First-principles data

compound; symmetry; system; method; work function [eV]
Pd2Au3Sn2; C2/m; (110) surface, 9.8 Å film; r2SCAN; 4.58